Simulation summary

Crystal & System & Functional & Length of the breaking Ir-C bond in the transition state [angstrom] & ν$_{imag}$ of the transition state (magnitude, slab frozen) [1/cm] & net atomic Bader charges summed over the adsorbate in the transition state [e] & ZPE correction to the forward barrier [eV] \\
\hline
dissociation of CO from adsorbed Ir(acac)(CO)$_2$, leaving Ir(acac)(CO)* and CO*, on Ir(111) with 15.5 Zn per nm² precovered & 1.61 nm² cell, acac: acetylacetonate & rev-vdW-DF2 & 3.02 & 30 & -0.76 & -0.09 \\